Computed values

## amorphous InGaZnO4 (cooled at 3 K/ps), In atom (neighbours O at 2.09, 2.14, 2.19, 2.19, 2.29 and 2.32 Å; nearest metal Zn at 2.93 Å), defect-free, quenched sample 5
r2SCAN ΔSCF results
remark: not checked against measurements; a learned potential made the glass
core-level In 3d binding-energy shift (relative to its element's mean in the defect-free film): -0.08 eV